Simulation summary

Within r²SCAN+D3(BJ)+SOC, a 2D form of PtS2 (parallel-stacked bilayer with S directly above non-interfacial S) is found to have an electron affinity (EA) of 4.73 eV.

Within MACE-MPA-0 (machine-learned potential), GaNiZn2Sb2 [P-4m2] ((2+2) SL) is found to have a V/N of 20.5 Å³ per atom.

Within optB88-vdW, a 2D form of ZrSSe (remark: doubtful) is found to have an electron affinity (EA) of 5.41 eV.

Sn2TeSSe2 [P2/m] (2 + 2 superlattice) was studied in PBE+D3(BJ), where its V/N equals 26.1 Å³ per atom.